Calculated properties

Bi2 Sb2 Se3 Te3, neutral Sb_{Te} defect (3-fold site) in a sheet, 20-atom simulation cell by HISS (remark: doubtful: the cells may differ in a second way, such as a distortion that only some of them made, so their differences needn't come from the stated change) -> calculated widest gap in the density of states around EF 0.535 eV, calculated energy of the lowest unoccupied state relative to the highest occupied state 0.398 eV
As3 Ba2 Ni2 P1 V2 (C2) by DFT (PBEsol) -> volume per atom 19.9 Å^3/atom